Simulation summary

[DFT (r2SCAN)] La2Pt3In4 (Pnma): mean La Bader volume = 22.0 Å^3, mean Pt Bader volume = 27.2 Å^3, mean In Bader volume = 20.3 Å^3
[DFT (r2SCAN)] cesium fluorosulfate (P21/c, no. 14): mean Cs Bader volume = 35.6 Å^3, mean S Bader volume = 3.9 Å^3, mean O Bader volume = 18.5 Å^3, mean F Bader volume = 16.3 Å^3